Computed values

When anatase TiO2 with 1 Be for Ti and 2 F for O in 16 formula units (lowest arrangement found, stress-free, space group P1, the ideal anatase cell's axes a ≤ b) is calculated with PBEsol (remark: the same calculation in PBEsol on the r2SCAN+rVV10 structure missed its lab check), the aa component of the electronic dielectric tensor is 6.38, the optical dielectric constant along the b axis is 6.46 and the high-frequency dielectric constant along c is 5.77.
We ran LDA on TiO2 in the rutile structure with Sc on 2 of the Ti sites and 1 O site left vacant in 8 formula units (lowest arrangement found, (110) film clamped to the lattice of RuO2, space group Imm2, the ideal rutile cell's axes a ≤ b) (remark: the same calculation in PBEsol on the r2SCAN+rVV10 structure missed its lab check; for one orientation of the dopants) and found that its aa component of the electronic dielectric tensor is 5.76, its optical dielectric constant along the b axis is 5.76 and its high-frequency dielectric constant along c is 6.37.